DFT results

When the removal of one surface atom as SiI(g) on Si(111), with one H on each top Si atom, after replacing 2.6 H per nm² by I (1.15 nm² cell) is calculated with HSE06//r²SCAN+rVV10 (remark: not checked against measurements; an upper bound), the removal energy of the most easily removed site found, with surface species providing any ligands is 6.29 eV.
When the removal of one surface atom as AsCl3(g) on GaAs(110) surface carrying 3.0 adsorbed chlorine atoms per nm², with no adsorbates beforehand (1.35 nm² surface cell) is calculated with rev-vdW-DF2//r²SCAN+rVV10 (remark: not checked against measurements; a rebuilt layer, which a real surface needn't reach; an upper bound), the removal energy of the most easily removed site found, with surface species providing any ligands is 4.56 eV.